DFT results

bare (110) face of tungsten, reaction MoF6 → MoF5* + F* at a full inhibitor layer of ethanol (bound by EtOH → C2H5O* + ½ H2; 6.7 per nm²), 1.48 nm² cell, gas at 10 Pa
functional: transition-state theory on r2SCAN+rVV10
remark: not checked against measurements; from a constrained structure, not a true saddle; the rate leaves out the wait in a deeper state, so may be far too fast; the top may be a constrained point on the way into the layer; with estimated vibrations
log10 of the rate constant of the reverse reaction in s⁻¹ at 400 °C: -1.4
log10 γ (γ = reaction probability per collision) at 400 °C: 0.0

amorphous HfO₂ with 6.7 OH/nm², GaCl3 adsorbed on a full inhibitor layer of (dimethylamino)trimethylsilane (bound by SiMe3(NMe2) + H* → SiC3H9* + C2H7N; 2.5 per nm²), less one molecule per cell,, 1.19 nm² cell, gas at 10 Pa
functional: transition-state theory on r2SCAN+rVV10
remark: not checked against measurements; one patch of a glass that a learned potential made; with estimated vibrations
log10 of the equilibrium fractional coverage by the intact molecule at 250 °C, ignoring reactions: 0.0

methylated a-SiO₂ (SiOCH model) with 2.8 Si-CH₃ and 1.4 OH per nm², reaction O-H* + AlH3(NMe3) → O-AlH2(NMe3)* + H2 (AlH3(NMe3) = trihydrido(trimethylamine)aluminium) at a full inhibitor layer of (dimethylamino)trimethylsilane (bound by SiMe3(NMe2) + H* → SiC3H9* + C2H7N; 0.7 per nm²), 1.45 nm² cell, gas at 10 Pa
functional: transition-state theory on optB88-vdW//r2SCAN+rVV10
remark: not checked against measurements; one patch of a glass that a learned potential made; the slab may have a lower form; with estimated vibrations
log10 of the net rate per site in s⁻¹ at 150 °C, for this reaction in the absence of competing ones: -10.4
log10 of the net rate per site in s⁻¹ at 250 °C, for this reaction in the absence of competing ones: -8.6
log10 of the net rate per site in s⁻¹ at 350 °C, for this reaction in the absence of competing ones: -7.3

bare TiN(100), tricarbonyl(trimethylenemethane)ruthenium adsorbed on a full inhibitor layer of p-toluidine (bound by toluidine → C7H8N* + ½ H2; 5.6 per nm²), 1.78 nm² cell
functional: optB88-vdW//r2SCAN+rVV10
remark: not checked against measurements; its electronic state is in doubt
molecular ΔE_ads (negative for binding): -0.48 eV

bare Cu(111), H2 adsorbed on a full inhibitor layer of CF3COOH (bound by CF3COOH → C2O2F3* + ½ H2; 6.1 per nm²), 1.48 nm² cell
functional: optB88-vdW//r2SCAN+rVV10
remark: r2SCAN+rVV10 missed its lab check on layers' densities and losses
molecular ΔE_ads (negative for binding): 0.12 eV

bare (0001) face of ruthenium, H2 adsorbed on a full inhibitor layer of isopropanol (bound by iPrOH → C3H7O* + ½ H2; 3.8 per nm²), 1.57 nm² cell
functional: transition-state theory on r2SCAN+rVV10
remark: this method missed its lab check on layers' densities and losses; the adsorbed molecule has a nearly broken bond
Arrhenius parameter E_a of molecular desorption at 250 °C: 0.40 eV
log10 of the pre-exponential for desorption of the adsorbed molecule without reaction, in s⁻¹, at 250 °C: 14.8
lg(k_des/s⁻¹), molecular desorption, T = 150 °C: 10.0
lg(k_des/s⁻¹), molecular desorption, T = 250 °C: 10.9
lg(k_des/s⁻¹), molecular desorption, T = 350 °C: 11.5
lg(k_des/s⁻¹), molecular desorption, T = 450 °C: 11.9